Calculated properties

With r2SCAN+U, we obtain for CsLiNpO3 (Cmcm) an unsigned quadrupole coupling constant (QCC) of Li of 0.149 MHz and a highest pure quadrupole resonance frequency of lithium of 0.084 MHz.

Calculations on C₁₀H₆ClNO (No. 14) with r2SCAN+rVV10 yield an unsigned quadrupole coupling constant (QCC) of N of 4.60 MHz, a highest pure quadrupole resonance frequency of nitrogen of 3.61 MHz, a principal EFG component Vzz at the Cl site of 33.1 ×10²¹ V/m², an asymmetry parameter η of the Cl EFG tensor of 0.18, an unsigned quadrupole coupling constant (QCC) of Cl of 65.3 MHz and a highest pure quadrupole resonance frequency of chlorine of 32.8 MHz.

Calculations on KLiUSe₃ (No. 63) with r2SCAN+rVV10 yield an unsigned quadrupole coupling constant (QCC) of Li of 0.042 MHz and a highest pure quadrupole resonance frequency of lithium of 0.023 MHz.

With DFT-r2SCAN, we obtain for c-TiS₂ an unsigned quadrupole coupling constant (QCC) of S of 2.43 MHz and a highest pure quadrupole resonance frequency of sulfur of 1.21 MHz.

Calculations on MgNi6Sb (Pmm2) with DFT-r2SCAN yield an unsigned quadrupole coupling constant (QCC) of Sb of 29.3 MHz and a highest pure quadrupole resonance frequency of antimony of 7.83 MHz.

Calculations on CoScO₃ perovskite with r2SCAN+U yield an unsigned quadrupole coupling constant (QCC) of Sc of 23.2 MHz and a highest pure quadrupole resonance frequency of scandium of 4.78 MHz.

Calculations on ThAsTe (No. 129) with r2SCAN+rVV10 yield an unsigned quadrupole coupling constant (QCC) of As of 147 MHz, a highest pure quadrupole resonance frequency of arsenic of 73.3 MHz, a principal EFG component Vzz at the Te site of -6.69 ×10²¹ V/m² and an asymmetry parameter η of the Te EFG tensor of 0.00.

With r2SCAN+rVV10, we obtain for MgGeI4 (C2/m) an unsigned quadrupole coupling constant (QCC) of Ge of 1.28 MHz and a highest pure quadrupole resonance frequency of germanium of 0.204 MHz.

Calculations on Mg₂Zr (No. 139) with DFT-r2SCAN yield an unsigned quadrupole coupling constant (QCC) of Zr of 12.4 MHz and a highest pure quadrupole resonance frequency of zirconium of 3.55 MHz.

With DFT-r2SCAN, we obtain for Ba₂SrAl₂Sn₂ (No. 71) an unsigned quadrupole coupling constant (QCC) of Sr of 10.2 MHz, a highest pure quadrupole resonance frequency of strontium of 1.58 MHz, a principal EFG component Vzz at the Al site of -1.87 ×10²¹ V/m², an asymmetry parameter η of the Al EFG tensor of 0.32, an unsigned quadrupole coupling constant (QCC) of Al of 6.64 MHz and a highest pure quadrupole resonance frequency of aluminum of 1.95 MHz.

Calculations on CsMgScSe₃ (No. 11) with r2SCAN+rVV10 yield an unsigned quadrupole coupling constant (QCC) of Mg of 4.02 MHz, a highest pure quadrupole resonance frequency of magnesium of 1.08 MHz, a principal EFG component Vzz at the Sc site of 1.17 ×10²¹ V/m², an asymmetry parameter η of the Sc EFG tensor of 0.81, an unsigned quadrupole coupling constant (QCC) of Sc of 6.22 MHz and a highest pure quadrupole resonance frequency of scandium of 1.24 MHz.

With DFT-r2SCAN, we obtain for La₂CoRu (No. 11) an unsigned quadrupole coupling constant (QCC) of Ru of 79.2 MHz and a highest pure quadrupole resonance frequency of ruthenium of 21.3 MHz.

With r2SCAN+rVV10, we obtain for K2NaAlBi2 (Ibam) an unsigned quadrupole coupling constant (QCC) of Na of 1.64 MHz, a highest pure quadrupole resonance frequency of sodium of 0.825 MHz, a principal EFG component Vzz at the Al site of 0.45 ×10²¹ V/m², an asymmetry parameter η of the Al EFG tensor of 0.58, an unsigned quadrupole coupling constant (QCC) of Al of 1.60 MHz and a highest pure quadrupole resonance frequency of aluminum of 0.454 MHz.

Calculations on La2MgNiO6 (C2/m) with r2SCAN+U yield an unsigned quadrupole coupling constant (QCC) of Mg of 0.846 MHz, a highest pure quadrupole resonance frequency of magnesium of 0.248 MHz, a principal EFG component Vzz at the Ni site of -0.34 ×10²¹ V/m², an asymmetry parameter η of the Ni EFG tensor of 0.44, an unsigned quadrupole coupling constant (QCC) of Ni of 1.34 MHz and a highest pure quadrupole resonance frequency of nickel of 0.690 MHz.

With DFT-r2SCAN, we obtain for SrPd₂AlSn (No. 129) an unsigned quadrupole coupling constant (QCC) of Al of 2.87 MHz, a highest pure quadrupole resonance frequency of aluminum of 0.862 MHz, a principal EFG component Vzz at the Sn site of 1.87 ×10²¹ V/m² and an asymmetry parameter η of the Sn EFG tensor of 0.00.

Calculations on Li₆AmO₆ (No. 166) with DFT-r2SCAN yield an unsigned quadrupole coupling constant (QCC) of O of 3.32 MHz and a highest pure quadrupole resonance frequency of oxygen of 0.976 MHz.

With DFT-r2SCAN, we obtain for CaLaAuSi3 (Fmmm) an unsigned quadrupole coupling constant (QCC) of La of 3.62 MHz and a highest pure quadrupole resonance frequency of lanthanum of 0.749 MHz.

Calculations on CaScPu2O8 (P2) with r2SCAN+U yield an unsigned quadrupole coupling constant (QCC) of Sc of 9.51 MHz and a highest pure quadrupole resonance frequency of scandium of 1.99 MHz.

With DFT-r2SCAN, we obtain for Nb6VCr (I4/mmm) an unsigned quadrupole coupling constant (QCC) of Cr of 0.596 MHz and a highest pure quadrupole resonance frequency of chromium of 0.298 MHz.

Calculations on Rb₂GeSb₂ (No. 72) with r2SCAN+rVV10 yield an unsigned quadrupole coupling constant (QCC) of Ge of 4.80 MHz, a highest pure quadrupole resonance frequency of germanium of 0.744 MHz, a principal EFG component Vzz at the Sb site of -38.0 ×10²¹ V/m², an asymmetry parameter η of the Sb EFG tensor of 0.71, an unsigned quadrupole coupling constant (QCC) of Sb of 500 MHz and a highest pure quadrupole resonance frequency of antimony of 139 MHz.

With DFT-r2SCAN, we obtain for La₂Rh₄Ga₃Ge (No. 115) an unsigned quadrupole coupling constant (QCC) of Ge of 15.7 MHz and a highest pure quadrupole resonance frequency of germanium of 2.61 MHz.

With r2SCAN+U, we obtain for Rb₄CuCo₂O₇ (No. 2) an unsigned quadrupole coupling constant (QCC) of Co of 73.7 MHz and a highest pure quadrupole resonance frequency of cobalt of 15.7 MHz.

Calculations on Mg₂Ir₂Al (No. 127) with DFT-r2SCAN yield an unsigned quadrupole coupling constant (QCC) of Al of 23.4 MHz and a highest pure quadrupole resonance frequency of aluminum of 7.02 MHz.

With DFT-r2SCAN, we obtain for Cs2Ti2O5 (C2/m) an unsigned quadrupole coupling constant (QCC) of Ti of 10.7 MHz and a highest pure quadrupole resonance frequency of titanium of 2.24 MHz.

With r2SCAN+rVV10, we obtain for KHg₂InBr₈ (No. 2) an unsigned quadrupole coupling constant (QCC) of In of 203 MHz and a highest pure quadrupole resonance frequency of indium of 33.8 MHz.

Calculations on SrIr₂GeAs (No. 107) with DFT-r2SCAN yield an unsigned quadrupole coupling constant (QCC) of Ge of 6.63 MHz, a highest pure quadrupole resonance frequency of germanium of 1.11 MHz, a principal EFG component Vzz at the As site of -1.70 ×10²¹ V/m², an asymmetry parameter η of the As EFG tensor of 0.00, an unsigned quadrupole coupling constant (QCC) of As of 12.8 MHz and a highest pure quadrupole resonance frequency of arsenic of 6.40 MHz.

Calculations on SrMnGe₂ (No. 11) with DFT-r2SCAN yield an unsigned quadrupole coupling constant (QCC) of Mn of 7.98 MHz and a highest pure quadrupole resonance frequency of manganese of 2.22 MHz.

With DFT-r2SCAN, we obtain for La3MgPd2 (P4/mmm) an unsigned quadrupole coupling constant (QCC) of Pd of 14.7 MHz and a highest pure quadrupole resonance frequency of palladium of 4.40 MHz.

Calculations on BaCu2AlS4 (I222) with DFT-r2SCAN yield an unsigned quadrupole coupling constant (QCC) of Cu of 21.9 MHz, a highest pure quadrupole resonance frequency of copper of 11.9 MHz, a principal EFG component Vzz at the Al site of -0.20 ×10²¹ V/m², an asymmetry parameter η of the Al EFG tensor of 0.65, an unsigned quadrupole coupling constant (QCC) of Al of 0.701 MHz and a highest pure quadrupole resonance frequency of aluminum of 0.196 MHz.

With r2SCAN+rVV10, we obtain for Ba2Ag4GeBi3 (P-4m2) an unsigned quadrupole coupling constant (QCC) of Ge of 63.0 MHz and a highest pure quadrupole resonance frequency of germanium of 10.5 MHz.

Calculations on Sn₆SbSe₃S₂ (No. 12) with r2SCAN+rVV10 yield an unsigned quadrupole coupling constant (QCC) of S of 1.95 MHz and a highest pure quadrupole resonance frequency of sulfur of 1.03 MHz.

With r2SCAN+U+rVV10, we obtain for Ge₂VI₆ (No. 12) an unsigned quadrupole coupling constant (QCC) of V of 0.439 MHz and a highest pure quadrupole resonance frequency of vanadium of 0.091 MHz.